Simulation summary

PBE gives L11 NiCu (space group R-3m) a density of 8.962 g/cm³, a mean distance to the nearest neighbour of 2.514 Å, a lattice constant a of 2.514 Å, a lattice constant c of 12.42 Å and a mean distance from the Ni site to its 12 nearest neighbours of 2.521 Å.